DFT results

trigonal GaAlAsBi in No. 156
functional: DFT (r2SCAN)
C44: 25.87 GPa
Voigt-Reuss-Hill Poisson ratio ν_VRH: 0.256
aggregate compressional wave velocity VP: 4.135 km s⁻¹
polycrystalline transverse sound velocity: 2.366 km s⁻¹
Debye temperature from elastic constants: 260.6 K

tetragonal PtMoW₂ in No. 123
functional: PET-OMAD-S (machine-learned potential)
C44: 177.7 GPa
Voigt-Reuss-Hill Poisson ratio ν_VRH: 0.337
aggregate compressional wave velocity VP: 5.019 km s⁻¹
polycrystalline transverse sound velocity: 2.490 km s⁻¹
Debye temperature from elastic constants: 335.4 K

tetragonal MgAgCsTe₂ in No. 119
functional: PET-OMat-S+D3(BJ) (machine-learned potential)
C44: 12.83 GPa
Voigt-Reuss-Hill Poisson ratio ν_VRH: 0.273
aggregate compressional wave velocity VP: 2.764 km s⁻¹
polycrystalline transverse sound velocity: 1.545 km s⁻¹
Debye temperature from elastic constants: 160.8 K

tetragonal Al₂CuAgTe₄ in No. 121
functional: PET-OMat-S+D3(BJ) (machine-learned potential)
C44: 22.38 GPa
Voigt-Reuss-Hill Poisson ratio ν_VRH: 0.357
aggregate compressional wave velocity VP: 3.750 km s⁻¹
polycrystalline transverse sound velocity: 1.767 km s⁻¹
Debye temperature from elastic constants: 194.1 K